Computed values

Formula	Space group	Case	experiment	Functional	Remark	Result
Zr$_2$TiPdNi$_3$As$_4$	P1	-	-	rev-vdW-DF2	-	calculated HOMO-LUMO gap 0.000 eV
K$_2$Sn$_3$Te$_5$	C2/m	-	-	r²SCAN	doubtful: the gap is so narrow that the bands may be crossed or inverted	calculated electronic band gap 0.11 eV
Ag$_8$Ge	-	thin film exposing the (100) face, thickness ≈ 9 Å, Au substituted for the outermost Ag	-	HSE	doubtful	DOS near E$_F$ (about ±0.2 eV) 0.210 states/eV per atom
Ta$_2$Nb$_2$V$_3$C$_7$	R$\bar{3}$m	substitutional Si impurity at the C site (next to 6 V), 14.3% Si doping	-	r²SCAN	-	cell length a 3.081 Å; cell parameter along the c axis 56.76 Å; average of the 6 shortest interatomic distances from the doping site 2.703 Å; volume change per atom 8.364 %
MgSc2O	R3m	(11-20) surface, 6.4 Å film	-	v2-sregTM	-	DOS near E$_F$ (about ±0.2 eV) 0.917 states/eV per atom
RhCu$_2$Al$_3$	P$\bar{3}$m1	-	-	r²SCAN	-	DOS near E$_F$ (about ±0.2 eV) 0.217 states/eV per atom
(101) Ti$_3$Pd$_2$ surface	P4/mmm	8.4 Å thick film	-	GGA-PBEsol	-	WF 4.07 eV
AgSeO3	No. 2	ultrathin sheet, number of layers: 1	-	HSE12s	-	calculated direct gap E$_g$,dir 1.402 eV
Y2Ag	P-62m	-	-	r²SCAN	-	formation energy per atom -0.20 eV/atom
BaCuSi	P213	(001) surface, 13.1 Å film	-	r²SCAN	-	surface energy σ 0.77 J/m2
MgSc$_5$CuNi$_5$	Cm	-	-	r²SCAN+rVV10	doubtful: it includes the strain energy of another functional's geometry	formation energy per atom -0.39 eV/atom
YTa$_2$N$_4$	Cmcm	-	-	LDA	-	DOS near E$_F$ (about ±0.4 eV) 0.168 states/eV per atom
TiTaV$_2$O$_6$	R3	neutral antisite Ta on the vanadium sublattice (site 1 of 2), calculated in a cell of 40 atoms	-	r²SCAN	doubtful	DOS near E$_F$ (about ±0.4 eV) 0.287 states/eV per atom; spin polarization around the Fermi energy -35.67 %; total spin magnetic moment of the cell 14 Bohr magnetons; maximum spin magnetic moment on a single atom 2.050 Bohr magnetons
K$_5$AuO$_2$Te	P4/mmm	neutral Te vacancy, 36-site supercell, all Δμ = 0 relative to the elemental phases	-	optB86b-vdW	doubtful: it includes the strain energy of another functional's geometry	defect formation energy 3.90 eV
cadmium oxide (CdO)	Pmmn	neutral O vacancy (site 2 of 2), calculated in a cell of 24 atoms	undoped CdO (phase not stated): optical gap 2.1 eV (table mostly from optical gaps)	HSE	-	calculated widest band gap in the vicinity of the Fermi level 0.668 eV; calculated HOMO-LUMO gap 0.668 eV
Ta$_4$ScV$_7$	Cmm2	pair in the close arrangement	-	TPSS	doubtful: the average over energy may be far from the value at the Fermi level itself, and can even change the other way	DOS near E$_F$ (about ±0.4 eV) 1.340 states/eV per atom
Cr3WMo2C6	P3m1	neutral Mo vacancy (site 1 of 2), 48-atom cell, from the pure elements	-	PET-OMAD-S (machine-learned potential)	-	defect formation energy 5.36 eV
Sc$_2$InS$_4$	I4$_1$/amd	-	-	GGA-PBEsol	-	DOS near E$_F$ (about ±0.4 eV) 0.394 states/eV per atom
BaCa$_2$Al	P2$_1$/m	-	-	r²SCAN	-	DOS near E$_F$ (about ±0.4 eV) 0.887 states/eV per atom
IrNiGe$_2$	Pmc2$_1$	neutral Ge vacancy (next to 2 Ge, 2 Ir and 4 Ni), 32-site supercell, all Δμ = 0 relative to the elemental phases	-	PET-OMAD-S (machine-learned potential)	-	defect formation energy 2.70 eV
BaGaP2O8	No. 12	substitutional Si on the P site (Si_{P}), 1 in every 6 substituted	-	r²SCAN+SOC	-	DOS near E$_F$ (about ±0.4 eV) 0.745 states/eV per atom
Si$_{11}$Ge	C2	-	-	GGA-PBEsol	-	K$_0$ 75 GPa
(101) CaCu$_4$Zn$_4$ surface	I4/m	7.6 Å thick film	-	LDA	-	calculated electronic band gap 0.00 eV
(11$\bar{2}$0) NiAgCu$_2$In$_2$ surface	P3m1	6.6 Å thick film	-	optPBE-vdW	doubtful: it includes the strain energy of another functional's geometry	surface energy σ 0.87 J/m2
Sr$_2$Rh	-	thin film exposing the (111) face, thickness ≈ 8 Å, Na substituted for the outermost Sr	-	GGA-PBEsol	-	valence band maximum below the vacuum level 3.22 eV
Ta3Cu2Al3	P3m1	(11-20) surface, 8.7 Å film	-	GGA-PBEsol	-	WF 4.41 eV
MgZn$_5$O$_6$	Pm	neutral Zn vacancy (site 2 of 5), 24-site supercell, all Δμ = 0 relative to the elemental phases	-	r²SCAN	-	defect formation energy 6.04 eV
Bi3Sb3O3AsS5	Cm	close pair	-	rVV10	doubtful: the cells may differ in a second way, such as a distortion that only some of them made, so their differences needn't come from the stated change	pair interaction energy (negative = attractive) -0.184 eV
(100) WRh$_3$ surface	Pmmn	8.6 Å thick film	-	HISS	-	calculated electronic band gap 0.00 eV
(11$\bar{2}$0) CoPt$_3$ surface	R$\bar{3}$m	4.1 Å thick film	-	r²SCAN	-	WF 4.80 eV
(010) TiMo surface	Pmmn	6.7 Å thick film	-	HSE	-	WF 4.63 eV
(100) MoCoP surface	Pnma	11.5 Å thick film	-	r²SCAN	-	WF 4.94 eV